First-principles data

| Compound | System | Method | Remark | Result |
|---|---|---|---|---|
| amorphous Al2O3 surface bearing 7.2 OH groups per nm² | reaction [C6H6N]* + Mo(cht)(CO)3 → [C6H6N]Mo(cht)(CO)2* + CO (Mo(cht)(CO)3 = tricarbonyl(cycloheptatriene)molybdenum) at a full inhibitor layer of aniline (bound by aniline + OH* → C6H6N* + H2O; 4.5 per nm²), less one molecule per cell,, 1.11 nm² supercell, gas pressure 10 Pa | transition-state theory on HSE06-D3(BJ)//r2SCAN+rVV10 | not checked against measurements; a spectator ligand has slipped on or left its metal; from a constrained structure, not a true saddle; one patch of a glass that a learned potential made; the slab has a lower form; with estimated vibrations | Arrhenius activation energy of the reaction from the adsorbed state (250 °C) 2.35 eV; log10 of the rate constant of the reaction from the adsorbed state in s⁻¹ (250 °C) -10.8; log10 of the reaction probability per collision (250 °C) -22.6 |
| clean Ru(0001) surface | reaction [C2H5O]* + HfCp(NMe2)3 → NMe2* + [C2H5O]Hf(C5H5)(NMe2)2 (HfCp(NMe2)3 = (cyclopentadienyl)tris(dimethylamido)hafnium) at a full inhibitor layer of ethanol (bound by EtOH → C2H5O* + ½ H2; 5.7 per nm²), less one molecule per cell,, 1.57 nm² supercell, gas pressure 10 Pa | transition-state theory on optB88-vdW//r2SCAN+rVV10 | not checked against measurements; from a constrained structure, not a true saddle; the products lie above the transition state; with estimated vibrations | Arrhenius activation energy of the reaction from the adsorbed state (250 °C) 0.78 eV; log10 of the rate constant of the reaction from the adsorbed state in s⁻¹ (250 °C) 0.9; log10 of the reverse rate constant in s⁻¹ (250 °C) 6.4; log10 of the reaction probability per collision (250 °C) -11.0 |
| dried amorphous SiO2 surface exposing strained Si sites (free OH density 1.4 nm⁻²) | reaction [C6H5N]H* + MoO2Cl2 → [C6H5N]MoO2Cl* + HCl at a full inhibitor layer of aniline (bound by aniline → C6H6N* + H*; 1.4 per nm²), 1.45 nm² supercell, gas pressure 10 Pa | transition-state theory on rev-vdW-DF2//r2SCAN+rVV10 | not checked against measurements; one patch of a glass that a learned potential made; the slab has a lower form; with estimated vibrations | Arrhenius activation energy of the reaction from the adsorbed state (400 °C) 1.14 eV; log10 of the rate constant of the reaction from the adsorbed state in s⁻¹ (400 °C) 4.7; log10 of the reverse rate constant in s⁻¹ (400 °C) 9.3; log10 of the reaction probability per collision (400 °C) -9.9 |
| amorphous Si3N4 with 4.3 NH2 and 4.3 NH per nm² | reaction Ru(chd)(CO)3 → Ru(chd)(CO)2* + CO (Ru(chd)(CO)3 = tricarbonyl(1,3-cyclohexadiene)ruthenium) at a full inhibitor layer of acetic acid (bound by AcOH + NH2* → C2H3O2* + NH3; 4.3 per nm²), less one molecule per cell,, 1.16 nm² cell, gas at 10 Pa | transition-state theory on r2SCAN+rVV10 | not checked against measurements; an unconfirmed saddle; its edge-sharing tetrahedra may be unusually reactive; one patch of a glass that a learned potential made; the slab has a lower form; with estimated vibrations | Arrhenius activation energy of the reaction from the adsorbed state (250 °C) 1.67 eV; log10 of the prefactor of the reaction from the adsorbed state in s⁻¹ (250 °C) 13.8; log10 of the rate constant of the reaction from the adsorbed state in s⁻¹ (250 °C) -2.3; log10 of the reverse rate constant in s⁻¹ (250 °C) 7.7; log10 of the reaction probability per collision (250 °C) -13.7 |